Computed values

With HSE06, we obtain for LaNiNpO6 in P-31c a theoretical Eg (direct) of 2.53 eV and a theoretical SOC-corrected band gap of 2.33 eV. Calculations on rhombohedral cesium lithium indium chloride (Cs₂LiInCl₆) in R-3m, no. 166 with HSE06 yield a theoretical Eg (direct) of 4.83 eV and a theoretical SOC-corrected band gap of 4.83 eV. With HSE06, we obtain for double perovskite Ca₂InO₆Ta a theoretical Eg (direct) of 5.85 eV, a theoretical SOC-corrected band gap of 5.62 eV and a theoretical minimum vertical band gap in the presence of SOC of 5.82 eV. Calculations on monoclinic lithium tartrate (C₄H₄Li₂O₆) in Cc, no. 9 with HSE06 yield a theoretical Eg (direct) of 6.30 eV and a theoretical SOC-corrected band gap of 6.24 eV. With HSE06, we obtain for triclinic ordered Rb₀.₅Li₀.₅FeCl₃ in P1, no. 1 a theoretical Eg (direct) of 3.73 eV. With HSE06, we obtain for monoclinic lanthanum aluminum selenide (LaAlSe₃) in C2/m, no. 12 a theoretical Eg (direct) of 2.14 eV and a theoretical SOC-corrected band gap of 1.91 eV. Calculations on Mg2CdZnS4 in I-42m with HSE06 yield a theoretical Eg (direct) of 3.46 eV and a theoretical SOC-corrected band gap of 3.44 eV. Calculations on FrSmO2 in R-3m with HSE06 (remark: 4f levels left out) yield a theoretical Eg (direct) of 3.87 eV, a theoretical SOC-corrected band gap of 3.67 eV and a theoretical minimum vertical band gap in the presence of SOC of 3.78 eV. Calculations on ZnIBr in Ima2 with HSE06 yield a theoretical Eg (direct) of 4.52 eV, a theoretical SOC-corrected band gap of 4.24 eV and a theoretical minimum vertical band gap in the presence of SOC of 4.24 eV. Calculations on tetragonal C₈H₂₄FeGe₄N₂S₁₀ in I-4, no. 82 with HSE06 yield a theoretical Eg (direct) of 3.12 eV. Calculations on monoclinic sodium calcium neptunium selenide (Na₃Ca₂NpSe₆) in C2/m, no. 12 with HSE06 yield a theoretical Eg (direct) of 1.27 eV. With HSE06, we obtain for orthorhombic lanthanum magnesium chromium nitride (LaMg₂CrN₄) in Pmn2₁, no. 31 a theoretical Eg (direct) of 1.91 eV. Calculations on Li4BeO3 in Cc with HSE06 yield a theoretical Eg (direct) of 6.39 eV and a theoretical SOC-corrected band gap of 6.34 eV. With HSE06, we obtain for Cs2UI4Br2 in P-1 a theoretical Eg (direct) of 2.62 eV. With HSE06, we obtain for hexagonal potassium magnesium iridium oxide (K₃MgIr₂O₉) in P6₃/mmc, no. 194 a theoretical Eg (direct) of 0.80 eV. With HSE06, we obtain for rhombohedral BrH₂Pr in R-3m, no. 166 (remark: 4f levels left out) a theoretical Eg (direct) of 2.74 eV.